1. theta-Al₂O₃, N-on-O substitution, charge +2, spin 1/2, on the O site with 3 Al at a mean 1.83 Å, about C1 symmetry, nucleus: Al with 5 O at 1.85 to 2.01 Å and 1 N at 2.08 Å, 2.08 Å from the atom with the most spin: DD-PBE0 on HSE06 geometries ²⁷Al CQ -2.75 MHz, Voronoi atomic spin population ρ -0.001 electrons